Calculated properties

formula; symmetry; system; method; remark; result; observed
orthorhombic thallium copper tin sulfide Tl2Cu2SnS4; #72; -; HSE06; -; calculated lowest direct bandgap 1.54 eV; -
rhombohedral F4La2Se; #166; -; r2SCAN; -; electronic contribution to the dielectric constant from r2SCAN 4.09; -
LaFeRhSi2; P4/nmm; element: Fe; r2SCAN, contact part; -; Fermi-contact part of the iron hyperfine field (HFF) 5.5 T; -
MgGaAlTe4; I-4; -; r2SCAN; -; electronic contribution to the dielectric constant from r2SCAN 6.93; -
cubic sodium thallium molybdenum fluoride NaTl2MoF6; #225; -; r2SCAN+U; the magnetic order is undecided; "net magnetization 0.22 T; energy change from FM to the most stable non-FM ordering 0.0 meV per magnetic atom"; -
rhombohedral sodium lanthanum osmium iodide NaLa6OsI12; #148; -; r2SCAN; without scattering by spins; "a-axis lattice thermal conductivity at 300 K (r2SCAN, phonon BTE) 0.47 W/m-K; component of the lattice thermal conductivity tensor along b at 300 K (DFT-r2SCAN, BTE) 0.47 W/m-K; lattice contribution to the c-axis thermal conductivity at 300 K from Boltzmann transport theory at the r2SCAN level 0.46 W/m-K; average LTC at 300 K excluding isotope scattering, from r2SCAN Boltzmann transport calculations 0.46 W/m-K; lattice thermal conductivity along the most conductive direction at 300 K (BTE, r2SCAN) 0.47 W/m-K"; -
orthorhombic niobium gallium carbide Nb4GaC2; #63; -; r2SCAN; -; heat of formation -0.6 eV atom⁻¹; -
cubic indium silicide In3Si23; #223; -; r2SCAN; -; net magnetization 0.0 μB/atom; -
tetragonal intermetallic Zr5AlPb2(110) surface; #140; -; r2SCAN; -; specific surface energy 1.4 J m-2; -
monoclinic Al5As3S3; #8; start: r²SCAN, carriers: holes; G0W0@r2SCAN; -; "G0W0 hole effective mass along the lightest direction 0.32 mₑ; mh* (G0W0, heaviest direction) 5.75 mₑ; assured hole density-of-states effective mass (G0W0) 0.70 mₑ; G0W0 Fermi surface complexity factor for holes 1.8; assured G₀W₀ valence-band complexity factor 1.8"; -
orthorhombic intermetallic Y2ZrPd3Al3; #38; -; anisotropic Eliashberg theory in r2SCAN; -; anisotropic Eliashberg Tc with the r2SCAN functional (incl. SOC correction, if any) 2.1 K; -
cubic cesium sodium indium fluoride Cs2NaInF6(100) surface; #225; -; r2SCAN; -; IP 6.9 eV; -
TiSi2O6; C2/c; -; r2SCAN; -; "G 71 GPa; modulus of elasticity in tension 177 GPa"; -
ε-NbN; P63/mmc; (10-12) surface; r2SCAN; -; vacuum work function 3.7 eV; NbN (phase not stated): work function 3.92 eV
YCu4Be; P-6m2; -; phonons alone in r2SCAN, at 300 K; -; electron λ_mfp (300 K, r2SCAN) 5.7 nm; -
hexagonal scandium chromium carbide ScCrC2; #194; -; r2SCAN; -; "maximum local magnetic moment 1.20 μ_B; net magnetization 0.00 T; Fermi-level spin polarization magnitude 0.00 %; energy change from FM to the most stable non-FM ordering -71 meV per magnetic atom"; -